First-principles data

DFT-PBEsol predicts that the (0001) surface of Rh7Co2 (P-31m) (12.8 Å film) (remark: not the ground state) has an electron work function of 5.21 eV.
DFT (r2SCAN) gives Sb at the Cd position in ordered Mg0.5Cd0.25Zn0.25Te (I-42m) (site fraction 1/4) a calculated E_gap (HOMO-LUMO) of 0.000 eV.
MEAM (force field) predicts that Co5Pd intermetallic (P4/mmm) has an elastic constant C44 of 118.8 GPa, a Poisson's ratio (Hill) of 0.297, a speed of sound (longitudinal, polycrystalline) of 6.091 km s⁻¹, a polycrystalline transverse sound velocity of 3.275 km s⁻¹ and a Debye temperature from elastic constants of 479.2 K.
mBEEF predicts that Co2Pt3 intermetallic (I4/mmm) has a density of states N(E) averaged over approximately EF ± 0.2 eV of 0.742 states/eV per atom, a spin polarization around the Fermi energy of -54.17 % and a highest spin magnetic moment among all atomic sites of 2.176 μ_B.
hybrid DFT (HSE06) gives CoC4N2H4Cl2 (Cmmm) a highest spin magnetic moment among all atomic sites of 2.669 μ_B.
DFT (r2SCAN) predicts that neutral antisite Al on the Ti sublattice in TiW2Mo4Al intermetallic (R-3m) (cell size N_atoms = 32) has a density of states N(E) averaged over approximately EF ± 0.4 eV of 0.804 states/eV per atom.
DFT-PBEsol predicts that In6TaVO8 (Pmm2) has an atomic volume of 18.6 Å³ per atom.
DFT (r2SCAN) gives the neutral H interstitial in scandium ruthenium phosphide (Sc6RuP2) (P31m) (cell size N_atoms = 27) a density of states N(E) averaged over approximately EF ± 0.4 eV of 0.837 states/eV per atom.
DFT (r2SCAN) predicts that Be at the Cr position in TiCr2 intermetallic (Fd-3m) (site fraction 1/16) has a unit cell dimension a of 6.804 Å, an average bond length at the dopant site (6 nearest neighbors) of 2.399 Å and a ΔV/V (per-atom volumes) of -0.820 %.
DFT (r2SCAN) gives N at the Ge position (next to 2 Ge and 2 Si) in Sn2SiGe3 (Pmm2) (site fraction 1/12) (remark: doubtful) an energy of substitution of 1.76 eV.
DFT (LDA) predicts that rock-salt GaN has a calculated band-gap energy of 0.41 eV. As measured, GaN (hexagonal) has a band gap of 3.4 eV (298 K, direct, approximate).
DFT-PBEsol predicts that a neutral U vacancy in UIrSn intermetallic (P-62m) (cell size N_atoms = 27) has a density of states N(E) averaged over approximately EF ± 0.4 eV of 1.719 states/eV per atom, a spin polarization around the Fermi energy of 70.37 %, a total magnetization of the cell of 13.57 μ_B and a highest spin magnetic moment among all atomic sites of 1.814 μ_B.
hybrid DFT (HSE06) gives Al at the Zn position in zinc titanium oxide (Zn2TiO4) (Fd-3m) (site fraction 1/8) (remark: doubtful: the run may have ended in a false, metastable or unconverged electronic or spin state) a calculated largest gap near EF of 2.504 eV and a highest spin magnetic moment among all atomic sites of 0.332 μ_B. As measured, undoped Zn2TiO4 (cubic inverse spinel, Fd-3m) has an optical gap of 3.56 eV (direct Tauc plot, phase assigned within multiphase powder, diffuse reflectance Tauc plot).
DFT (r2SCAN) predicts that Al at the Ga position in GaB4As5 (Cm) (site fraction 1/5) has a unit cell dimension a of 6.077 Å, a lattice parameter b of 17.60 Å, a c-axis lattice parameter of 3.487 Å, an average bond length at the dopant site (4 nearest neighbors) of 2.363 Å and a ΔV/V (per-atom volumes) of 0.118 %.
PET-OMAD-S (machine-learned potential) gives a neutral Y interstitial in Y2RuPt3Ga4 (P-4m2) (30-atom cell, from the pure elements) a formation enthalpy of 2.04 eV.
r2SCAN+rVV10 predicts that neutral antisite vanadium on the Pt sublattice (site 1 of 4) in VFe2Pt9 intermetallic (P4/mmm) (cell size N_atoms = 48) has a density of states N(E) averaged over approximately EF ± 0.4 eV of 0.767 states/eV per atom, a spin polarization around the Fermi energy of -6.94 % and a highest spin magnetic moment among all atomic sites of 3.626 μ_B.
HSE12s predicts that the (100) surface of Ra2TeF2 (I4/mmm) (8.9 Å film) has an ionization potential (IP) of 2.54 eV.
PET-MAD-S 1.6 (machine-learned potential) gives the (100) face of LaPdGaAl2 intermetallic (Imm2) (8.6-Å-thick slab) an E_surf of 1.27 J m⁻².
r2SCAN+D3(BJ)-ATM gives the (010) surface of YPdGe2 (P21/m) (8.5 Å film) an E_surf of 1.09 J m⁻².
r2SCAN+D3(BJ) predicts that Te at the Se position (site 2 of 4) in 4Hc-TaSe2 (site fraction 1/24) has a density of states N(E) averaged over approximately EF ± 0.4 eV of 0.636 states/eV per atom.
HISS predicts that a (100)-oriented slab of V3Mo intermetallic (approximately 9 Å thick, {100} in cubic notation, with niobium replacing the outermost vanadium) has a density of states N(E) averaged over approximately EF ± 0.2 eV of 0.720 states/eV per atom.
MACE-MPA-0 (machine-learned potential) predicts that manganese rhenium cadmium germanide (Mn3Re3Cd2Ge4) (Cmmm) (remark: doubtful: the cell and its end members may not have kept one structure) has an enthalpy of mixing ΔH_mix from the P6/mmm end members Mn3CdGe2 and Re3CdGe2 of -28.95 meV per atom.
N12 predicts that a neutral Ga-on-Pt antisite in Ir3PtGa4 (P4/mmm) (32-atom cell, from the pure elements) (remark: doubtful: it includes the strain energy of another functional's geometry) has a formation enthalpy of 1.79 eV.
DFT-PBEsol gives a (100)-oriented slab of Fe2Pt2Ni5 intermetallic (thickness ≈ 12 Å, indices referred to the ordered cell) an electron work function of 5.08 eV.